Simulation summary

formula; space group; system; theory; remark; result
PdSe2; Pa-3; Cr substituting for Pd, 1 in 8; LDA; doubtful: it includes the strain energy of another functional's geometry; substitution energy 0.3 eV
MoPd3; I4/mmm; -; SevenNet-0 (machine-learned potential); -; bulk modulus 195 GPa
ordered Hf0.25Zr0.25Ti0.5SSe; C2/m, #12; -; vdW-DF2; doubtful: the cell and its end members may not have kept one structure; ΔE_mix vs. P2/m ZrTiS2Se2 and P2/m HfTiS2Se2 0.195 meV per atom
ordered Ta0.5Nb0.5N; P-6m2, #187; (11-20) surface, t_film = 4.4 Å; r2SCAN; -; density of states within about 0.2 eV of the Fermi energy 0.788 states/eV per atom
Sc2Ir6B; Fm-3m, #225; -; r2SCAN; -; formation energy -0.8 eV/atom
Ti3Fe8Pt; P3m1; neutral Ti vacancy (next to 12 Fe, 3 Pt and 1 Ti), 36-atom cell, from the pure elements; SOGGA; doubtful: it includes the strain energy of another functional's geometry; defect formation enthalpy ΔH_f 4.7 eV
Sr3AlO; Pm-3m; -; WC; -; density of states within about 0.4 eV of the Fermi energy 0.700 states/eV per atom
cubic titanium disulphide; -; P_Ti defect, 1-in-16 replacement; PBEsol; -; calculated HOMO-LUMO gap 0.000 eV
Sr3ZnPtO6; R-3c; Cu substituting for Zn, 1 in 4; HISS; -; "calculated HOMO-LUMO gap 4.163 eV; net spin magnetization integrated over the cell 1 μB; largest on-site spin moment 0.749 μB"
ScGe2TaO8; I-4m2, #119; neutral V_Ge defect (site 1 of 2), 24 atoms/cell; r2SCAN; doubtful: differences from other cells or methods may come from unequal k-meshes, smearings or other settings; largest on-site spin moment 0.804 μB
Sr3MgIn; Cmcm, #63; (001) surface, t_film = 8.7 Å; HISS; doubtful: it includes the strain energy of another functional's geometry; surface energy per unit area 0.5 J/m2
stannite-type CZGeS; -; Bi_Cu defect, 1-in-10 replacement; WC; doubtful: it includes the strain energy of another functional's geometry; substitution energy 2.9 eV
In7GaSe5S3; P3m1; -; rVV10; -; "polycrystalline shear modulus in the Voigt-Reuss-Hill approximation 13.60 GPa; isotropic Young's modulus in the Voigt–Reuss–Hill (VRH) scheme 35.30 GPa; stiffness matrix element C11 62.88 GPa; stiffness matrix element C12 21.29 GPa; stiffness matrix element C13 15.34 GPa"
Cs2NbOCl5; I4mm, #107; Se_Cl defect (site 1 of 2), 1-in-20 replacement; rMS-RPBEl; doubtful: it includes the strain energy of another functional's geometry; substitution energy 2.8 eV
LiFeC2O6; R-3, #148; S_O defect, 1-in-24 replacement; SOGGA; "not the ground state; doubtful"; calculated maximum gap around the Fermi energy 0.229 eV
ordered In0.5Al0.5S; C2/m, #12; (110) surface, t_film = 15.2 Å; r2SCAN; -; EA 4.5 eV
RbAg3Te2; C2/m; (110) surface, 13.0 Å film; TM; -; VBM depth below vacuum 4.0 eV
Fe4NiAl5; P4/mmm; -; r2SCAN; doubtful: it relaxed to a cell whose proportions differ from the given one's by over 8%; magnetic moment per atom 0.7 μ_B/atom
ScNi4Cu; F-43m, #216; neutral V_Sc defect, 24-atom cell, μ_i = μ_i(pure element); r2SCAN; -; defect formation enthalpy ΔH_f 5.0 eV
Au7ZnIn2Sb2; Fmmm, #69; -; optB88-vdW; -; density of states within about 0.4 eV of the Fermi energy 0.371 states/eV per atom
Hf3C2; R-3m; (11-20) surface, 9.8 Å film; r2SCAN+SOC; -; calculated E_gap 0.0 eV
ordered Cd2Si0.5Ge0.5Se4; Amm2, #38; -; HSEsol; -; median of the optical transition energies 5.824 eV
Ta2MoN3; Pmc2_1, #26; (010) surface, t_film = 8.9 Å; optPBE-vdW; doubtful: it includes the strain energy of another functional's geometry; surface energy per unit area 3.0 J/m2
L12 Pt3Sn; -; Zn_Sn defect, x_Zn = 25%; WC+SOC; -; density of states within about 0.4 eV of the Fermi energy 0.480 states/eV per atom
KPrS2; R-3m; (11-20) surface, 4.1 Å film; PBEsol; -; "mean nearest-neighbour distance 2.742 angstrom; vertical distance between the film's topmost and bottommost nuclei 2.200 angstrom; minimum atomic pair distance r_min 2.624 angstrom"
Hf2Rh2Au; P4/mbm; (100) surface, 11.0 Å film; HSE06; doubtful: it includes the strain energy of another functional's geometry; surface energy per unit area 1.8 J/m2
ThIn2PbTe4; P2/m, #10; Tl_In defect (site 1 of 2), 1-in-8 replacement; DD-r2SCANH; -; "calculated maximum gap around the Fermi energy 0.974 eV; calculated HOMO-LUMO gap 0.974 eV"
Ta4AuC3; P6_3/mmc, #194; In_Au defect, x_In = 25%; vdW-DF3-opt1; -; density of states within about 0.4 eV of the Fermi energy 0.361 states/eV per atom
La3NiAlS7; P63; -; r2SCAN; not the ground state; largest on-site spin moment 1.420 μB
LiCrSe2; R-3m, #166; (11-20) surface, t_film = 3.7 Å; r2SCAN; -; calculated E_gap 0.0 eV
Fr2PdBr6; Fm-3m; (111) surface, 6.2 Å film; HSE06; -; "mean nearest-neighbour distance 2.773 angstrom; vertical distance between the film's topmost and bottommost nuclei 2.872 angstrom; minimum atomic pair distance r_min 2.477 angstrom"
MnNbO4; I-4m2, #119; -; PBEsol; -; calculated E_gap 0.0 eV